DFT results

We ran MS2 on In3NbP2Cl2 (space group Fmm2, No. 42) and found that its DOS within ~0.2 eV of EF is 0.107 states/eV per atom. When TiAg2Al (space group Fm-3m, No. 225) (fixed TiCu2Al cell) is calculated with HISS, the DOS within ~0.2 eV of EF is 0.333 states/eV per atom, the mean Fermi speed is 6.212 10⁵ m/s, the G_Hill is 67.78 GPa, the Young's modulus E in the Hill approximation is 189.2 GPa, the C11 is 324.6 GPa and the C12 is 290.8 GPa.